We ran SevenNet-l3i5 (machine-learned potential) on ScCuTe2 (I-42d, No. 122) and found that its elastic constant C44 is 12.22 GPa, its Poisson's ratio (Hill average) is 0.401, its longitudinal speed of sound in a polycrystal is 3.123 km/s, its transverse speed of sound in a polycrystal is 1.272 km/s and its elastic Debye temperature is 136.6 K.

When SnIn6Sr2 (P-3m1, No. 164) is calculated with HSE06 hybrid DFT, the elastic constant C44 is 16.76 GPa, the Poisson's ratio (Hill average) is 0.302, the longitudinal speed of sound in a polycrystal is 3.158 km/s, the transverse speed of sound in a polycrystal is 1.683 km/s and the elastic Debye temperature is 182.3 K.

When Al6Ga2Fe (P-62m, No. 189) is calculated with PET-OMat-S (machine-learned potential), the elastic constant C44 is 21.93 GPa, the Poisson's ratio (Hill average) is 0.335, the longitudinal speed of sound in a polycrystal is 5.441 km/s, the transverse speed of sound in a polycrystal is 2.713 km/s and the elastic Debye temperature is 360.1 K.

We ran MACE-MPA-0 (machine-learned potential) on Co3ZrV2 (P4/mmm, No. 123) and found that its elastic constant C44 is 45.60 GPa and its Poisson's ratio (Hill average) is 0.406.

We ran PET-OMat-S (machine-learned potential) on Pd5Pt2Mn3 (P4/mmm, No. 123) and found that its elastic constant C44 is 81.25 GPa, its Poisson's ratio (Hill average) is 0.239, its longitudinal speed of sound in a polycrystal is 3.744 km/s, its transverse speed of sound in a polycrystal is 2.192 km/s and its elastic Debye temperature is 292.9 K.

We ran PET-MAD-S 1.6 (machine-learned potential) on YZr2Rh4Zn (R-3m) and found that its elastic constant C44 is 18.85 GPa, its Poisson's ratio (Hill average) is 0.432, its longitudinal speed of sound in a polycrystal is 4.355 km/s, its transverse speed of sound in a polycrystal is 1.504 km/s and its elastic Debye temperature is 197.8 K.

We ran PET-OMat-S (machine-learned potential) on Al3In4NAs6 (R3m, No. 160) and found that its elastic constant C44 is 27.41 GPa, its Poisson's ratio (Hill average) is 0.282, its Vickers hardness (empirical estimate) is 4.614 GPa, its longitudinal speed of sound in a polycrystal is 4.587 km/s, its transverse speed of sound in a polycrystal is 2.528 km/s and its elastic Debye temperature is 287.2 K.

We ran PET-OMAD-S+D3(BJ) (machine-learned potential) on In4GeP2Te (I-42m, No. 121) and found that its elastic constant C44 is 27.71 GPa, its Poisson's ratio (Hill average) is 0.324, its longitudinal speed of sound in a polycrystal is 3.940 km/s, its transverse speed of sound in a polycrystal is 2.012 km/s and its elastic Debye temperature is 221.9 K.

We ran PET-OMAD-S+D3(BJ) (machine-learned potential) on Sr2SnI6 (R-3m) and found that its elastic constant C44 is 8.56 GPa and its Poisson's ratio (Hill average) is 0.301.

We ran PET-OMat-S (machine-learned potential) on AlNb2CrC3 (R3m, No. 160) and found that its elastic constant C44 is 107.9 GPa, its Poisson's ratio (Hill average) is 0.296, its longitudinal speed of sound in a polycrystal is 7.635 km/s, its transverse speed of sound in a polycrystal is 4.106 km/s and its elastic Debye temperature is 608.3 K.

When Ga4Cu8Mn2TiZr (I4/mmm, No. 139) is calculated with PET-OMat-S (machine-learned potential), the elastic constant C44 is 75.68 GPa and the Poisson's ratio (Hill average) is 0.362.

When Co4Fe3Si2 (P-3m1, No. 164) is calculated with SevenNet-l3i5 (machine-learned potential), the elastic constant C44 is 47.23 GPa, the Poisson's ratio (Hill average) is 0.385, the longitudinal speed of sound in a polycrystal is 5.685 km/s, the transverse speed of sound in a polycrystal is 2.457 km/s and the elastic Debye temperature is 372.0 K.

We ran MACE-MPA-0 (machine-learned potential) on CuNiCo (P4/nmm, No. 129) and found that its elastic constant C44 is 119.1 GPa, its Poisson's ratio (Hill average) is 0.294, its longitudinal speed of sound in a polycrystal is 5.872 km/s, its transverse speed of sound in a polycrystal is 3.169 km/s and its elastic Debye temperature is 469.7 K.

We ran PET-OMat-S (machine-learned potential) on NiPd2Co2 (I4mm, No. 107) and found that its elastic constant C44 is 100.9 GPa, its Poisson's ratio (Hill average) is 0.316, its longitudinal speed of sound in a polycrystal is 5.233 km/s, its transverse speed of sound in a polycrystal is 2.713 km/s and its elastic Debye temperature is 387.5 K.

We ran rev-vdW-DF2 on PtSSe (P63mc) (on the lattice of HfSSe) and found that its elastic constant C44 is 3.02 GPa.

We ran PET-OMat-S (machine-learned potential) on ZnRh2Fe (P4/mmm, No. 123) and found that its elastic constant C44 is 94.66 GPa, its Poisson's ratio (Hill average) is 0.309, its longitudinal speed of sound in a polycrystal is 5.323 km/s, its transverse speed of sound in a polycrystal is 2.801 km/s and its elastic Debye temperature is 389.8 K.